Simulation summary

## Lu3Pt4(14-50) slab [R-3, No. 148]
r2SCAN+rVV10 results
workfunction: 3.98 eV

## WAlSi(0001) slab [P3212, No. 153]
DFT-r2SCAN results
workfunction: 4.36 eV

## ordered Zr0.5Ti1.5Ge(110) slab [I4mm, No. 107]
DFT-r2SCAN results
workfunction: 3.24 eV

## ScAu2Al [Fm-3m], (331) surface
r2SCAN+rVV10 results
workfunction: 4.38 eV

## Zr2NiGe(10-1) slab [P21/m, No. 11], spin polarization neglected
DFT-r2SCAN results
workfunction: 4.06 eV

## face-centered cubic Tl(100) slab
DFT-r2SCAN results
workfunction: 3.52 eV
experiment: Tl (P63/mmc): work function 3.95 eV

## Nb2W3Mo2(20-25) slab [R-3m, No. 166]
DFT-r2SCAN results
workfunction: 3.90 eV

## Ca5Ga2N4(100) slab [Cmce, No. 64]
DFT-r2SCAN results
workfunction: 2.55 eV

## ThSi [Pnma], (010) surface
DFT-r2SCAN results
workfunction: 2.90 eV

## A15 Mo3Ir(111) slab
DFT-r2SCAN results
workfunction: 4.27 eV

## Mg2ZrSn(001) slab [P4/nmm, No. 129]
DFT-r2SCAN results
workfunction: 3.82 eV

## Sc2N [P-3m1], (01-11) surface
DFT-r2SCAN results
workfunction: 3.36 eV

## LaSnO(101) slab [P4/nmm, No. 129]
DFT-r2SCAN results
workfunction: 3.25 eV

## AuSbTe [C2/m], (100) surface
r2SCAN+rVV10 results
workfunction: 4.33 eV

## RbPt5Ge2(110) slab [Immm, No. 71]
DFT-r2SCAN results
workfunction: 3.86 eV

## Th2CoC(111) slab [Cmcm, No. 63], spin polarization neglected
DFT-r2SCAN results
workfunction: 2.97 eV